First-principles data

When Fe5Al (space group Cmmm) is calculated with r2SCAN meta-GGA, the net magnetic moment is 2.09 μB per atom.